{"formula": "Ca3Mg2N2O2", "sg": "R-3m, rhombohedral", "xc": "fully quasi-harmonic phonons in HSE06 (with r2SCAN's k-mesh correction)", "average linear thermal expansion coefficient at room temperature (HSE06, full QHA) [ppm/°C]": 12.8}